First-principles data

MgSc₂Sn₂ (P4/mbm), cell parameters taken from MgSc₂Ge₂ | optPBE-vdW | density of states within about 0.2 eV of the Fermi energy: 0.406 states/eV per atom
Rb₃SeTaTe₃ (R3m) | revM11 | computed VBM–CBM gap: 6.38 eV